DFT results

According to B3LYP-D4/C-PCM, the third transition state in the aqueous cleavage of the Si-Si bond of SiH2(OH)-SiH3 (a cluster model of silicon) by HF2⁻ with NH4⁺ (3 further explicit waters, etchant at 1 mol/L, its parts already together, associative path; at this point: Si-Si breaks) has a distance between the central Si and the leaving Si of 2.980 Å and a magnitude of the imaginary frequency ν‡ of 110 1/cm. According to B3LYP-D4/C-PCM, the second intermediate in the aqueous cleavage of the Si-Si bond of Si(OH)3-Si(SiH3)(GeH3)2 (a cluster model of SiGe) by water (3 further explicit waters, in pure water, associative path; at this point: with the bond broken and a new group on the center) has a distance between the central Si and the leaving Si of 4.334 Å. At the B3LYP-D4/C-PCM level, the second intermediate in the aqueous cleavage of the Si-Si bond of SiHF-Si on an edge of a ten-atom cage cut from silicon and capped with H, as on a (100) face (a cluster model of silicon) by NH2O⁻ (3 further explicit waters, etchant at 1 mol/L, associative path; at this point: adduct) shows a distance between the central Si and the leaving Si of 2.563 Å. At the B3LYP-D4/C-PCM level, the second transition state in the aqueous cleavage of the Si-Si bond of Si(OH)F-Si on an edge of a ten-atom cage cut from silicon and capped with H, as on a (100) face (a cluster model of silicon) by F⁻ with NH4⁺ (3 further explicit waters, etchant at 1 mol/L, its parts already together, associative path; at this point: Si-Si breaks) shows a distance between the central Si and the leaving Si of 3.494 Å and a magnitude of the imaginary frequency ν‡ of 49 1/cm. At the B3LYP-D4/C-PCM level, the second intermediate in the aqueous oxidation of the Si-Si bond of Si(OH)3-SiH(SiH3)2 (a cluster model of silicon) by H2O2 (3 further explicit waters, etchant at 1 mol/L, multistep oxidation; at this point: adduct) shows a distance between the central Si and the leaving Si of 2.352 Å. At the ωB97X-D3(BJ) level, the reactant complex of the gas-phase oxidative addition Cu(acac) + Si2H6 → Cu(SiH3)2(acac) (singlet; acac: acetylacetonate) shows a scissile Si–Si bond distance of 2.34 Å, a Mayer BO for the Si-Si bond that undergoes cleavage of 0.89, an internuclear distance R(Cu–Si) for the shorter bond formed on going from reactants to products of 2.34 Å, a MBO of the shorter Cu–Si bond formed by the reaction of 0.53, a Cu-Si distance, longer of the reaction's new bonds of 2.90 Å and a bond order from Mayer analysis of the longer Cu–Si bond formed on going from reactants to products of 0.10. At the B3LYP-D4/C-PCM level, the second transition state in the aqueous oxidation of the Si-Si bond of Si(OH)F-Si on an edge of a ten-atom cage cut from silicon and capped with H, as on a (100) face (a cluster model of silicon) by H2SO5 (3 further explicit waters, etchant at 1 mol/L, its parts already together, multistep oxidation; at this point: Si-O forms, Si-Si breaks, O-O breaks and H transfer) shows a distance between the central Si and the leaving Si of 2.418 Å and a magnitude of the imaginary frequency ν‡ of 391 1/cm. According to B3LYP-D4/C-PCM, INT1 on the aqueous pathway for OH⁻ scission of the Si–Si bond of the silicon model cluster SiH(SiH3)2–SiH3 (4 further explicit waters, etchant at 1 mol/L, associative path; at this point: adduct) has a distance between the central Si and the leaving Si of 2.343 Å, a d(Si–O) of the new bond of 1.902 Å and an angle between the newly bound group and the leaving group at the reaction center of 96 °. At the B3LYP-D4/C-PCM level, the first transition state in the aqueous oxidation of the Si-Si bond of SiH(OH)-SiH2 in the ring SiH(OH)(SiH2)5 (a cluster model of amorphous silicon) by peracetic acid (3 further explicit waters, etchant at 1 mol/L, multistep oxidation; at this point: Si-O forms and 2 H transfers) shows a distance between the central Si and the leaving Si of 2.375 Å, a magnitude of the imaginary frequency ν‡ of 571 1/cm, a length of the partially formed Si-O bond of 2.016 Å and an angle θ between the incipient bond and the bond to the leaving group (LG) of 80 °. At the B3LYP-D4/C-PCM level, the first transition state in the aqueous oxidation of the Si-Si bond of Si(OH)3-Si(SiH3)2GeH3 (a cluster model of SiGe) by HO2⁻ (3 further explicit waters, etchant at 1 mol/L, multistep oxidation; at this point: Si-O forms) shows a distance between the central Si and the leaving Si of 2.330 Å, a magnitude of the imaginary frequency ν‡ of 124 1/cm, a length of the partially formed Si-O bond of 2.364 Å and an angle θ between the incipient bond and the bond to the leaving group (LG) of 75 °. According to B3LYP-D4/C-PCM, the first transition state in the aqueous oxidation of the Si-Si bond of SiH(SiH3)(OH)-SiH3 (a cluster model of silicon) by peracetic acid with HF (3 further explicit waters, etchant at 1 mol/L, its parts already together, multistep oxidation; at this point: Si-O forms and H transfer) has a distance between the central Si and the leaving Si of 2.349 Å, a magnitude of the imaginary frequency ν‡ of 102 1/cm, a length of the partially formed Si-O bond of 2.082 Å and an angle θ between the incipient bond and the bond to the leaving group (LG) of 87 °. At the B3LYP-D4/C-PCM level, the second transition state in the aqueous oxidation of the Si-Si bond of SiF-Si at a corner of a ten-atom cage cut from silicon and capped with H, as on a (111) face (a cluster model of silicon) by peracetic acid with HF (3 further explicit waters, etchant at 1 mol/L, its parts already together, multistep oxidation; at this point: Si-O forms, Si-Si breaks, O-O breaks and 2 H transfers) shows a distance between the central Si and the leaving Si of 2.440 Å and a magnitude of the imaginary frequency ν‡ of 324 1/cm. According to B3LYP-D4/C-PCM, Si(SiH3)F2-SiH3 (Si cluster model), second transition state of Si-Si bond cleavage by OH⁻ in aqueous solution (6 further explicit waters, etchant at 1 mol/L, associative path; at this point: Si-Si breaks) (remark: the vibrations don't confirm a saddle) has a distance between the central Si and the leaving Si of 3.242 Å and a magnitude of the imaginary frequency ν‡ of 25 1/cm. At the B3LYP-D4/C-PCM level, TS2, oxidation of Si-Si by H2O2 in water, cluster Si(SiH3)2(OH)-SiH3 (silicon model) (4 further explicit waters, etchant at 1 mol/L, multistep oxidation; at this point: Si-O forms, Si-Si breaks, O-O breaks and H transfer) shows a distance between the central Si and the leaving Si of 2.472 Å and a magnitude of the imaginary frequency ν‡ of 116 1/cm. At the B3LYP-D4/C-PCM level, transition state 3 for the HF2⁻-mediated scission of the Si–Si bond in SiF3–SiH2OH (model cluster for Si) in water (3 further explicit waters, etchant at 1 mol/L, associative path; at this point: Si-Si breaks) shows a distance between the central Si and the leaving Si of 3.777 Å and a magnitude of the imaginary frequency ν‡ of 63 1/cm. According to B3LYP-D4/C-PCM, the second intermediate (Int2) in aqueous OH⁻ cleavage of the Si-Si bond in the SiH(SiH3)2-SiH3 silicon cluster model (1 further explicit water, etchant at 1 mol/L, associative path; at this point: with the bond broken and a new group on the center) has a distance between the central Si and the leaving Si of 4.076 Å, a d(Si–O) of the new bond of 1.666 Å and an angle between the newly bound group and the leaving group at the reaction center of 48 °. According to B3LYP-D4/C-PCM, the second transition state in the aqueous oxidation of the Si-Si bond of SiH(SiH3)F-SiH3 (a cluster model of silicon) by H2O2 with NH3 (3 further explicit waters, etchant at 1 mol/L, its parts already together, multistep oxidation; at this point: Si-O forms, Si-Si breaks, O-O breaks and 2 H transfers) has a distance between the central Si and the leaving Si of 2.481 Å and a magnitude of the imaginary frequency ν‡ of 427 1/cm. According to B3LYP-D4/C-PCM, the second intermediate in the aqueous cleavage of the Si-Si bond of SiF3-SiH2F (a cluster model of silicon) by OH⁻ (3 further explicit waters, etchant at 1 mol/L, associative path; at this point: with the bond broken and a new group on the center) has a distance between the central Si and the leaving Si of 4.409 Å, a d(Si–O) of the new bond of 1.574 Å and an angle between the newly bound group and the leaving group at the reaction center of 89 °. According to B3LYP-D4/C-PCM, the second transition state in the aqueous cleavage of the Si-Si bond of Si(OH)F-Si on an edge of a ten-atom cage cut from silicon and capped with H, as on a (100) face (a cluster model of silicon) by water (helped by NH3) (3 further explicit waters, etchant at 1 mol/L, associative path; at this point: Si-Si breaks) has a distance between the central Si and the leaving Si of 2.997 Å and a magnitude of the imaginary frequency ν‡ of 73 1/cm. At the B3LYP-D4/C-PCM level, the transition state in the aqueous oxidation of the Si-Si bond of SiH-Si at a corner of a ten-atom cage cut from silicon and capped with H, as on a (111) face (a cluster model of silicon) by H2SO5 (3 further explicit waters, etchant at 1 mol/L, its parts already together, one-step oxidation; at this point: 2 Si-O bonds form, Si-Si breaks, O-O breaks and 2 H transfers) shows a distance between the central Si and the leaving Si of 2.441 Å, a magnitude of the imaginary frequency ν‡ of 535 1/cm, a length of the partially formed Si-O bond of 2.602 Å and an angle θ between the incipient bond and the bond to the leaving group (LG) of 43 °. According to B3LYP-D4/C-PCM, the transition state in the aqueous oxidation of the Si-Si bond of SiH(SiH3)2-SiH3 (a cluster model of silicon) by H2O2 with H3O⁺ (3 further explicit waters, etchant at 1 mol/L, its parts already together, one-step oxidation; at this point: 2 Si-O bonds form, Si-Si breaks, O-O breaks and 3 H transfers) has a distance between the central Si and the leaving Si of 2.408 Å, a magnitude of the imaginary frequency ν‡ of 316 1/cm, a length of the partially formed Si-O bond of 2.677 Å and an angle θ between the incipient bond and the bond to the leaving group (LG) of 44 °. At the B3LYP-D4/C-PCM level, the third transition state in the aqueous cleavage of the Si-Si bond of Si(OH)3-SiH2PH2 (a cluster model of phosphorus-doped silicon) by water (3 further explicit waters, in pure water, associative path; at this point: 2 H transfers) shows a distance between the central Si and the leaving Si of 4.356 Å and a magnitude of the imaginary frequency ν‡ of 312 1/cm. At the B3LYP-D4/C-PCM level, the second transition state in the aqueous oxidation of the Si-Si bond of SiH(NH2)2-SiH3 (a cluster model of silicon-rich nitride) by HO2⁻ (3 further explicit waters, etchant at 1 mol/L, multistep oxidation; at this point: Si-O forms, Si-Si breaks and O-O breaks) shows a distance between the central Si and the leaving Si of 2.451 Å and a magnitude of the imaginary frequency ν‡ of 477 1/cm. According to B3LYP-D4/C-PCM, the first transition state in the aqueous oxidation of the Si-Si bond of Si(OH)3-SiF3 (a cluster model of silicon) by peracetic acid (3 further explicit waters, etchant at 1 mol/L, multistep oxidation; at this point: Si-O forms and H transfer) has a distance between the central Si and the leaving Si of 2.346 Å and a magnitude of the imaginary frequency ν‡ of 446 1/cm.